Computed values

At the HSE06 on r2SCAN geometries level, an O atom (bonded to 1 In and 2 Ga; 3.44 Å from the defect) at an O vacancy (charge 0; the missing O was bonded to 2 In, 1 Ga and 1 Zn; nearest metals Zn at 1.5 Å, Ga at 1.6 Å, In at 2.3 Å, In at 2.6 Å and Zn at 3.8 Å) in low-density a-InGaZnO4 (ρ = 5.53 g/cm³) (remark: such values missed their lab check; a learned potential made the glass) shows an electric quadrupole coupling constant C_Q of the O-17 nucleus of 4.50 MHz.